First-principles data

crystal, case, functional, remark, result
"SiO₂(101) (α-cristobalite, single SiOH: 4.9 nm⁻²)", "Si atom (in C3H9ClSbSiTe; bonded to 3 C and Te) of the adsorbed product of the step O-SbCl2* + Te(SiMe3)2 → O-SbCl(Te(SiMe3))* + SiMe3Cl (earlier: SbCl3 binds at O-H and loses Cl as HCl), coverage 0.61 per nm²", r2SCAN ΔSCF on r2SCAN+rVV10 geometries, "its lab check passed, but had no case like this; the product may have lower forms; less sure, as electrons probably drifted into a level that the hole pulls down", "core-level Si 2p3/2 binding energy (from the vacuum level of the adsorbate-free surface, calibrated to one measured line) 105.78 eV; core-level Si 2p3/2 binding-energy shift (relative to the substrate's own line) -2.86 eV; final-state (screening) part of the Si 2p3/2 shift (relative to the substrate's own line) -0.94 eV"
"Si0.5Ge0.5(100)-(2×1), with one H on each dimer atom", "surface Si atom (bonded to Si and 2 Ge, and to Ti of the adsorbate; 0.1 Å above the adsorbate-free surface's top heavy atom) beside the adsorbed product of the step Si-H* + Ti(NMe2)4 → Si-Ti(NMe2)3* + HNMe2, coverage 0.82 per nm²", HSE06 ΔSCF on r2SCAN+rVV10 geometries, "its lab check passed, but had no case like this; one random arrangement of the alloy; the product may have lower forms", "core-level Si 2p3/2 binding energy (from the vacuum level of the adsorbate-free surface, calibrated to one measured line) 103.64 eV; core-level Si 2p3/2 binding-energy shift (relative to the substrate's own line) -0.36 eV"
silicon (100) surface in the 2×1 reconstruction with one fluorine atom bonded to each dimer atom, "surface Si atom (bonded to F, and to 2 F and N of the adsorbate; 0.4 Å below the adsorbate-free surface's top heavy atom) beside reacted NF3 (split into N (on Si) and 3 × F (on Si)), coverage 0.85 per nm²", r2SCAN ΔSCF on r2SCAN+rVV10 geometries, other products may be lower, "core-level Si 2p3/2 binding energy (from the vacuum level of the adsorbate-free surface, calibrated to one measured line) 109.75 eV; core-level Si 2p3/2 binding-energy shift (relative to the substrate's own line) 4.20 eV; initial-state part of the Si 2p3/2 shift (relative to the substrate's own line) 1.91 eV; final-state (screening) part of the Si 2p3/2 shift (relative to the substrate's own line) 2.29 eV"
β-Si3N4(0001) with 6.0 F and 6.0 NH per nm², "surface Si atom (bonded to 3 N, and to N of the adsorbate; 1.2 Å below the adsorbate-free surface's top heavy atom) beside reacted Zr(NMe2)4 (split into C6H18FN3Zr (with F from the slab, with no bond to the surface) and C2H6N (on Si)), coverage 0.67 per nm²", PBEsol ΔSCF on r2SCAN+rVV10 geometries, "its lab check passed, but had no case like this; other products may be lower", "core-level Si 2p3/2 binding energy (from the vacuum level of the adsorbate-free surface, calibrated to one measured line) 106.54 eV; core-level Si 2p3/2 binding-energy shift (relative to the substrate's own line) -0.09 eV"
clean C54-TiSi₂(001), "surface Si atom (bonded to Si and 4 Ti, and to Ti of the adsorbate; level with the adsorbate-free surface's top heavy atom; one of 2 alike) beside intact adsorbed TiI4, coverage 0.64 per nm²", r2SCAN ΔSCF on r2SCAN+rVV10 geometries, "its lab check passed, but had no case like this; the thin slab distorts; the surface is metastable, as it has a lower form; partly dissociated, with a bond stretched by over 18%", "core-level Si 2p3/2 binding energy (from the Fermi level, calibrated to one measured line) 99.06 eV; core-level Si 2p3/2 binding-energy shift (relative to the substrate's own line) 0.08 eV; initial-state part of the Si 2p3/2 shift (relative to the substrate's own line) 0.10 eV; final-state (screening) part of the Si 2p3/2 shift (relative to the substrate's own line) -0.02 eV"